First-principles data

compound; case; functional; remark; result
clean W(110) surface; "reaction Hf(OiPr)4 → Hf(OiPr)3* + OiPr* (Hf(OiPr)4 = tetraisopropoxohafnium) at a full inhibitor layer of aniline (bound by aniline → C6H6N* + ½ H2; 2.7 per nm²), less one molecule per cell,, A = 1.48 nm² per cell"; r²SCAN+rVV10; an unconfirmed saddle; "net Bader charge of the reacting Hf atom at the TS 2.33 e; net Bader charge of the reacting O atom at the TS -1.19 e"
clean Ru(0001) surface; "reaction HfCl4 → HfCl3* + Cl* at a full inhibitor layer of benzenethiol (bound by PhSH → C6H5S* + ½ H2; 1.9 per nm²), less one molecule per cell,, A = 1.57 nm² per cell"; r²SCAN+rVV10; -; "net Bader charge of the reacting Hf atom at the TS 2.00 e; net Bader charge of the reacting Cl atom at the TS -0.58 e"
clean β-Mo₂N-type tetragonal W₂N(001); reaction HfCl4 → HfCl3* + Cl*, A = 1.46 nm² per cell; r²SCAN+rVV10; the slab has a lower form; "net Bader charge of the reacting Hf atom at the TS 1.71 e; net Bader charge of the reacting Cl atom at the TS -0.65 e"